| Formula | Symmetry | System | Theory | Remark | Result |
|---|---|---|---|---|---|
| Si–N scission of a water-solvated silicon nitride cluster (Si(NH2)2F-N(SiH3)2) by H3PO4 in combination with the H3O⁺ cation | - | 3 further explicit waters, etchant at 1 mol/L, its parts already together, associative path | ωB97M-V/SMD//B3LYP-D4 | this method missed its lab check; no saddle was found, so a constrained structure stands in for it | relative electronic energy of TS1 (Si–O bond forming, separated reactants = 0) -86.5 kJ mol⁻¹; electronic energy change from the separated reactants to the third transition state, in which a new Si–O bond is formed -144.1 kJ mol⁻¹ |
| bare GaN(10-10) | - | ordered monolayer of the carboxylic acid C8H8O2 (R-COOH → RCOO* + H*, R = benzyl, H* on a surface anion) | optB88-vdW on rev-vdW-DF2 geometries | not checked against measurements; a small difference, which magnifies errors | incremental reaction energy per added molecule (2.43 → 3.04 nm⁻², negative if exothermic) -4.0 eV; incremental reaction energy per added molecule (3.04 → 4.06 nm⁻², negative if exothermic) -2.7 eV |
| hydroxylated monoclinic HfO2(-111), with 2.3 terminal OH and 2.3 bridging OH per nm² | - | reaction O-H* + CoCp2 → O-Co(C5H5)* + CpH (first ligand exchange), 1.31 nm² cell | r2SCAN+rVV10 | - | change in activation energy on including ZPE, with the adsorbed state as the initial state -0.15 eV; ZPE(TS) − ZPE(separated reactants) -0.11 eV; ZPE(adsorbed state before reaction) − ZPE(separated reactants) 0.04 eV |
| TiF4/SiH4 thermal ALD of TiSi2 on Si/Ti-terminated C54-TiSi2(131) (a < b < c axes) | - | doses: 10 Pa for 2 s then 100 Pa for 10 s, with 5 s purges | a mean-field microkinetic model on r2SCAN+rVV10//rev-vdW-DF2 (worse than guessing on published processes) | this model missed its lab check; some by-products' volatility is assumed; saturation is unsure, as dense layers rebuild the surface; no growth of TiSi2; that may be false, as this functional puts deposition too far uphill; the outcome rests on a by-product's vapour pressure, which is very unsure | net Si gain per ALD cycle at a substrate temperature of 400 °C 0.0095 atoms/nm²; net Ti gain per ALD cycle at a substrate temperature of 400 °C 0.00 atoms/nm² |
| pristine Pd(111) | - | ordered monolayer of the carboxylic acid C7H6O2 (R-COOH → RCOO* + ½ H2, R = phenyl), 4.36 molecules per nm², 2 per cell | rev-vdW-DF2 | r2SCAN+rVV10's magnetism here may be an artefact | average number of bonds to the surface 2 per molecule; average adsorbate–substrate bond length d(O–Pd) 2.10 Å |
| thermal Rh ALD (substrate: Rh(100), pulse order: Rh(C2H4)2(acac), O3, H2) | - | doses: 10 Pa for 2 s then 100 Pa for 10 s then 100 Pa for 10 s, with 5 s purges, acac: acetylacetonate | a mean-field microkinetic model on rev-vdW-DF2 (worse than guessing on published processes) | this model missed its lab check; the model has no sink for the precursor's carbon, so any that stays limits growth; saturation is unsure, as dense layers rebuild the surface; the precursor may go on decomposing, so the real window may end far lower; the film may be impure | lower limit of the ALD temperature window (scanned from 50 to 400 °C) 75 °C |
| hydroxylated α-Al2O3(1-102) with 4.1 terminal and 4.1 bridging OH per nm² | - | etch step *Al + *OH + HCl(g) → *Al-Cl + H2O(g) (HCl turning OH into H2O), 1.22 nm² cell | RPBE//r2SCAN+rVV10 | not checked against measurements; a better way to the gas may need less; no saddle was found | effective activation energy Ea,eff (largest rise from any state to any subsequent state, desorption included) 0.92 eV |
| pristine W(110) | - | ordered monolayer of the alcohol C10H5F17O (R-OH → RO* + ½ H2, R = 1H,1H,2H,2H-perfluorodecyl), 2.36 molecules per nm², 1 per cell | BEEF-vdW on rev-vdW-DF2 geometries | this kind of calculation missed its lab check; such changes were mostly too negative | work function shift ΔΦ on coating -0.80 eV |
| a-Ta2O5 | - | reaction Ta-O + HBr → Ta-Br + H-O of one molecule with one Ta-O bond, at one 1.81 Å bond picked as typical, with the attacked Ta bonded to 5 O, and the leaving O to 2 Ta at an angle of 141° to the bond, before the molecule comes | r2SCAN+rVV10 | a learned potential made the glass | Bader atomic charge Q of the attacked tantalum centre 2.90 e; partial charge (Bader) on the leaving O -1.14 e |
| O vacancy near the interface of ZrO2/SiO2 on Si(001) | - | 0.8 Å into the amorphous SiO2 from interface 3, the second interface of SiO2 with ZrO2, at a site bonded to 1 Si + 2 Zr | TASK | one site in one model; a metastable level in HSE06; a nearby site is lower; a lower state of another sort isn't counted; the same calculation in HSE06 missed its lab check | Fermi energy relative to the Si VBM at which charge states +1 and 0 are equally stable 0.11 eV |
| wurtzite aluminum nitride | P6_3mc, #186 | substitutional Sb impurity at the N site, net spin 1 μB at charge +5 and 0 μB at charge +4, in a metastable form at charge +4 | DD-r2SCAN | one charge is never the lowest (negative U); the spin is unsure; an unsure charge correction | ΔQ (+5/+4) 7.49 amu^½ Å; max. atomic displacement, +5/+4 0.71 Å |
| gas-phase protolysis Cu(dmap)2 + N2H4 → Cu(NH2NH)(dmap) + Hdmap | - | Hdmap: 1-dimethylamino-2-propanol, dmap: 1-dimethylamino-2-propoxide | transition-state theory with Eckart tunneling on ωB97M-V//ωB97X-D3(BJ) | this method missed its lab check on rates | common logarithm of the limiting high-pressure reaction probability per collision at 100 °C -11.2; common logarithm of the limiting high-pressure reaction probability per collision at 200 °C -9.3; common logarithm of the limiting high-pressure reaction probability per collision at 300 °C -8.7; common logarithm of the limiting high-pressure reaction probability per collision at 400 °C -8.2 |
| amorphous 2:3:1 indium-gallium-zinc oxide | - | metal atom (of those within 4 Å) whose 1s level changes most at interstitial H (charge +1) | LAK ΔSCF on r2SCAN geometries | not checked against measurements; a learned potential made the glass; without the cell's charged background, about 0.2 eV higher per unit of positive charge; some sites aren't minima in HSE06; some sites include a lasting rearrangement of the glass | In 3d binding energy minus its mean value in the defect-free film (averaged over 12 In sites) 0.16 eV; min. ΔBE(In 3d) (12 In sites, vs. mean In BE of the defect-free film) -0.21 eV; In 3d core-level shift (CLS) from the mean In 3d BE of the defect-free film, maximum across the 12 sites that are In 0.70 eV; site-averaged In 3d CLS in 5-fold oxygen coordination (3 sites, site BE minus mean In BE in the defect-free film) 0.34 eV; site-averaged In 3d CLS in 6-fold oxygen coordination (8 sites, site BE minus mean In BE in the defect-free film) 0.10 eV |
| AlH3 adspecies on the Al termination of NiAl(100) | - | - | r2SCAN+rVV10//rev-vdW-DF2 | the same calculation in rev-vdW-DF2 missed its lab check on binding energies | Gibbs adsorption energy within the harmonic approximation at 200 °C and 10 Pa -1.95 eV; Gibbs adsorption energy within the harmonic approximation at 300 °C and 10 Pa -1.69 eV; Gibbs adsorption energy within the harmonic approximation at 400 °C and 10 Pa -1.44 eV |
| (101) surface of α-cristobalite SiO2 with a single-silanol density of 4.9 nm⁻² | - | W atom (in C10H24N3O3W; bonded to 3 N, and to O of the surface) of the adsorbed product of the step O-W(NtBu)2(NMe2)* + O3 → O-W(NtBu)2(NMeCH2-OOOH)* (earlier: W(NtBu)2(NMe2)2 binds at O-H and loses NMe2 as HNMe2), coverage 0.61 per nm² | PBEsol ΔSCF on r2SCAN+rVV10 geometries | its lab check passed, but had no case like this; its calibration, in a metal, may not carry over; the product may have lower forms; less sure for a transition metal in a compound | W 4f7/2 binding energy (referenced to the vacuum level of the adsorbate-free surface, calibrated to one measured line) 38.98 eV |
| amorphous 3:1:1 indium-gallium-zinc oxide | - | In atom (bonded to 6 O; 3.81 Å from the defect) at interstitial H (charge -1; as H on metal; nearest metals Zn at 1.7 Å, In at 1.8 Å, Zn at 2.8 Å, Ga at 3.1 Å and In at 3.2 Å) | DFT-r2SCAN | such values missed their lab check, which had only other elements; a learned potential made the glass; usually not the lowest form at this charge | C_Q(¹¹⁵In) 257 MHz; electric-field-gradient (EFG) asymmetry η 0.57 |
| Int-1 of the acidic (H3O⁺) hydrolysis of Si–O in the SiO2 model cluster Si(OSiH3)F2–OSiH3 (aqueous) | - | 2 further explicit waters, etchant at 1 mol/L, associative path; at this point: adduct | ωB97M-V/SMD//B3LYP-D4 | - | WBI of the Si–O bond to the leaving group 0.66; intrinsic atomic orbital partial charge on the central silicon atom 1.99 e; leaving O atom charge (IAO) -0.99 e |
| amorphous InGaZnO4 | - | Ga atom (bonded to 4 O; 3.59 Å from the defect) at an O vacancy (charge +2; the missing O was bonded to 1 In, 1 Ga and 2 Zn; nearest metals Zn at 2.2 Å, Zn at 2.4 Å, Ga at 2.5 Å, In at 2.6 Å and Ga at 3.5 Å) | HSE06 on r2SCAN geometries | such values missed their lab check; a learned potential made the glass | NQCC C_Q for Ga-71 17.1 MHz |
| aqueous cleavage of the Ge-Ge bond of Ge(OH)2-Ge on an edge of a ten-atom cage cut from germanium and capped with H, as on a (100) face (a cluster model of germanium) by F⁻ | - | 3 further explicit waters, etchant at 1 mol/L, associative path | ωB97M-V/SMD//B3LYP-D4 | this method missed its lab check | product complex (PC) electronic energy relative to infinitely separated reactants -5.8 kJ mol⁻¹ |
| bare bixbyite In2O3(111) | - | surface In atom (bonded to 4 O, and to F of the adsorbate; 1.0 Å below the adsorbate-free surface's top heavy atom) beside reacted F2 (split into 2 × F (on In)), coverage 0.56 per nm² | r2SCAN+rVV10 | other products may be lower | shortest In–O bond length 2.09 Å; longest In–O bond length 2.13 Å; In–F(ads) bond length 2.20 Å |
| reaction HfH(Cp)* → HfH* + (Cp)* on Hf/N-terminated HfN(100) | - | - | r2SCAN+rVV10//rev-vdW-DF2 | this method puts whole depositions too far uphill | reaction energy E_rxn, non-interacting separate adsorbates 1.23 eV |
| clean (110) surface of RuAl | - | C atom (bonded to H, 2 C and Co, and to Ru of the surface) of intact adsorbed CoCp2, coverage 1.00 per nm² | PBEsol ΔSCF on r2SCAN+rVV10 geometries | its lab check passed, but had no case like this; partly dissociated, with a bond stretched by over 18%; may be in another magnetic state; at best metastable, as a reacted form is lower | binding energy of the C 1s photoemission line (zero at the Fermi level, calibrated using one measured line) 284.32 eV |
| Ca-alloyed SrTiO3 perovskite with 4 Ca on the Sr sublattice per 8 formula units | - | one quasi-random cell, (111) film at -2% biaxial strain, space group P1, pseudocubic axes a ≤ b ≤ c | PBEsol on r2SCAN+rVV10 geometries | not checked against measurements | average Born effective charge of Sr along the a axis 2.53 e; mean Born effective charge Z*bb of Sr 2.52 e; mean Z*cc(Sr) 2.50 e; average Born effective charge of Ca along the a axis 2.42 e; mean Born effective charge Z*bb of Ca 2.48 e; mean Z*cc(Ca) 2.63 e |
| Zn/Al(111) (single adatom) | - | unreacted with the surface | RPBE | the same calculation in r2SCAN+rVV10 missed its lab check | single-atom adsorption strength relative to the gas-phase atom (higher = more strongly bound) 0.42 eV |